Computed values

At the r2SCAN level, the 197Au Mössbauer spectrum of Ta5Au [Cmmm] shows an Au quadrupole splitting of -0.55 mm/s, a zz component of the Au electric-field-gradient tensor in its principal axis system of -4.70 ×10²¹ V/m² and an EFG asymmetry parameter η at the Au site of 0.80. According to r2SCAN, Au-197 Moessbauer spectrometry of Au₄CaSb [F4̄3m, No. 216] has an Au quadrupole splitting of -2.80 mm/s, a zz component of the Au electric-field-gradient tensor in its principal axis system of -26.4 ×10²¹ V/m² and an EFG asymmetry parameter η at the Au site of 0.00. According to r²SCAN+rVV10, the 193Ir Mössbauer spectrum of Th2IrBr2 [R-3m] has an Ir quadrupole splitting of -2.93 mm/s, a zz component of the Ir electric-field-gradient tensor in its principal axis system of -19.0 ×10²¹ V/m² and an EFG asymmetry parameter η at the Ir site of 0.00. According to r2SCAN, Ir-193 Moessbauer spectrometry of IrCr₂C [R3m, No. 160] has an Ir quadrupole splitting of -1.32 mm/s, a zz component of the Ir electric-field-gradient tensor in its principal axis system of -8.56 ×10²¹ V/m² and an EFG asymmetry parameter η at the Ir site of 0.01.